formula  space group  system  method  remark  result
conversion of adsorbed Rh(acac)(CO)₂ into Rh(CH₃C(O)CHC(CH₂)O)(CO)₂* and H* on Rh(211) pre-covered with 7.9 O atoms nm⁻²  -  1.78 nm² cell, acac: acetylacetonate  harmonic transition-state theory on RPBE//rev-vdW-DF2  the surface itself rearranges; the layer rearranges into a higher form than its reference, and a lower one may exist; may be too fast, as any rise to the separated fragments isn't counted; the reactant is unbound in this method, so this means little  log10 k_fwd (s⁻¹) at 200 °C -4.7; log10 k_fwd (s⁻¹) at 300 °C -1.8; log10 k_fwd (s⁻¹) at 400 °C 0.2
reactant-side complex (gas-phase protolysis, TaCl₄F + HF → TaCl₃F₂ + HCl)  -  spin-zero state  ωB97X-D3(BJ)  -  H–Cl separation for the bond created by the reaction 2.34 Å; H-Cl Mayer bond order (bond formed by the reaction) 0.05
ordered Hf₀.₅Zr₀.₅O₂  Pc  H-Y pair (Hᵢ–Y(Zr)), polar orthorhombic phase, Hf and Zr in alternate (001) planes, charge -1, spin 1/2, about C1 symmetry, nucleus: Zr with 7 O at 2.11 to 2.28 Å and 1 H at 2.50 Å, with the most spin  DD-PBE0 on HSE06 geometries  not checked against measurements; this charge is never the stable one  CQ(⁹¹Zr) 28.8 MHz
tin cluster containing 2 atoms, supported on silver(111)  -  most stable configuration found, no reaction with the surface  RPBE  the same calculation in r2SCAN+rVV10 missed its lab check  −E_form per atom of the adsorbed cluster, relative to isolated adatoms (positive = stable) 0.35 eV; E_detach (one atom to an isolated adatom) 0.70 eV; mean adsorption energy per atom relative to free atoms (positive = exothermic) 2.60 eV
C  Fd-3m  Sr on C's site, charge +1, 3 unpaired electrons, no free-carrier scattering  r2SCAN + T-matrix and Boltzmann transport  this method missed its lab check on dopants that give free carriers; leaves out scattering by the defect's spin or reorientation; rough, as it's largely extrapolated to long waves  phonon heat conductivity for 1 × 10²¹ defects per cubic centimeter at room temperature 90.0 W m-1 K-1
the aqueous cleavage of the Si-O bond of Si(OH)3-OSiH3 (a cluster model of SiO2) by acid hydrolysis with H3O⁺  -  6 further explicit waters, etchant at 1 mol/L, associative path  LC-ωPBE-D3(BJ)/SMD//B3LYP-D4  this method missed its lab check; probably too high, as the hydronium must stay beside the bond  ΔG(separated reactants → reactant complex) at 25 °C 22.1 kJ mol⁻¹; G(TS1) − G(separated reactants) for Si–O formation at 25 °C 65.1 kJ mol⁻¹; free energy of the adduct intermediate relative to the isolated reactants at 25 °C 59.2 kJ mol⁻¹; free energy of the second transition state (Si–O bond breaking and 2 hydrogen transfers) with respect to the isolated reactants at 25 °C 72.3 kJ mol⁻¹; ΔG of the product complex vs. separated reactants (25 °C) 39.6 kJ mol⁻¹
InGaZnO4 (R3m) with H on 1% of the O sites (4.9×10²⁰ cm⁻³)  -  crystal with Ga and Zn in separate layers, periodic array of neutral dopants, site beside 1 Ga and 3 Zn, at the undoped r2SCAN lattice, no spin-orbit coupling  TASK on r2SCAN geometries  the same calculation in HSE06 missed its lab check  m*_opt ∥ c (undoped host, rigid bands, same n) 0.376 m0; m*_opt ⊥ c (undoped host, rigid bands, same n) 0.366 m0
GaN(10-10) (clean surface)  -  F atom (bonded to Ga of the surface; F-surface Ga 1.78 Å) of reacted NF3 (split into N2 (with N from the slab, on Ga) and 3 × F (on Ga)), areal coverage of 1.01 per square nanometer  PBEsol ΔSCF on r2SCAN+rVV10 geometries  not checked against measurements; other products may be lower  F 1s core-level shift (CLS) from the line of F bound to N in gas-phase NF₃ -6.45 eV
S on Si's site with added H near the interface of pseudomorphic Si0.75Ge0.25 on Si(001)  -  in the silicon, 3.4 Å away from interface 1  r2SCAN  one site in one model; not checked against measurements  energy change upon passivation, with atoms supplied by or released as H₂ molecules and the Fermi energy at the center of the Si₀.₇₅Ge₀.₂₅ bandgap (negative when exothermic) -0.18 eV
clean (-111)-oriented monoclinic ZrO₂ surface  -  F atom (bonded to C, and to Zr of the surface; F-C 1.49 Å, F-surface Zr 2.51 Å) of intact adsorbed hexafluorobutadiene, areal coverage of 0.75 per square nanometer  r2SCAN on r2SCAN+rVV10 geometries  at best metastable, as a reacted form is lower  F Bader charge (ground state) -0.66 e; Bader charge on core-ionised F, counting the hole's positive charge 0.01 e; number of electrons gained by the adsorbate on core-hole formation from Bader analysis, which overestimates the charge transfer 0.21
bare Ta(110)  -  ordered monolayer of the thiol C7H8S (R-SH → RS* + ½ H2, R = benzyl), 3.72 molecules per nm², 2 per cell  r2SCAN+rVV10 on rev-vdW-DF2 geometries  not checked against measurements  bare-substrate work function 5.01 eV
cleavage of fluorine from surface-bound Al(C₂H₅)F, with Al(C₂H₅) and F both staying adsorbed, on NiAl(100) terminated by aluminum  -  -  r2SCAN+rVV10//rev-vdW-DF2  this method puts whole depositions too far uphill  surface reaction energy ΔE, each adsorbate in its own cell -0.36 eV
zinc-blende GaP  F-43m  Si on Ga's site next to a vacancy of P, charge -1, spin 1/2, about C1 symmetry, nucleus: P with 4 Ga at 2.35 to 2.39 Å, 2.39 Å from the atom with the most spin  DD-PBE0 on HSE06 geometries  a lower, rearranged state exists  local spin population from Voronoi analysis 0.060 electrons
wurtzite aluminium nitride  -  Hf atom occupying an Al lattice site (HfAl), charge -1, spin 1, about Cs symmetry, nucleus: Al with 4 N at 1.87 to 1.91 Å, 5.35 Å from the atom with the most spin, mean of 2 alike  PBEsol on HSE06 geometries  the ground state is unsure; the isotropic part lacks core polarization  isotropic component of the aluminum-27 hyperfine interaction 14.5 MHz; axial part b of the aluminum-27 hyperfine interaction (A∥ = A_iso + 2b) 0.50 MHz
nitrogen substituting for oxygen together with added hydrogen near the amorphous HfO₂/amorphous In₂O₃ interface  -  5.5 Å deep in a-In₂O₃, measured from interface 1  r2SCAN  one site in one model; one charge is only metastable; the glass itself may hold the carrier; the passivant doesn't stay bonded at the defect; includes a wider rearrangement of the stack; an unsure charge correction; its depth differs with its charge; the same calculation in HSE06 missed its lab check  +6/0 CTL referenced to the VBM of amorphous In₂O₃ 1.66 eV
α-aluminium oxide  R-3c  Na atom occupying an Al lattice site (NaAl), charge -1, spin 1/2, about C1 symmetry, nucleus: O with 3 Al at 1.87 to 1.96 Å and 1 Na at 2.10 Å, with the most spin  HSE06  -  spin-up minus spin-down p occupation in the atom's PAW sphere 0.545 electrons